Simulation summary

With GGA-PBEsol, we obtain for ZnPd (No. 59) a calculated band gap of 0.00 eV.
Calculations on FeCaOTe (No. 11) with SCAN yield a largest single-site spin moment (m_max) of 3.400 μ_B.
With HSE, we obtain for NiAs-type BaO (No. 194) a volume per atom of 20.4 A^3/atom.
Calculations on Ag4Zn3 (I4/mmm) with MACE-MPA-0 (machine-learned potential) (remark: doubtful: it relaxed to a cell whose proportions differ from the given one's by over 8%) yield a volume per atom of 16.5 A^3/atom.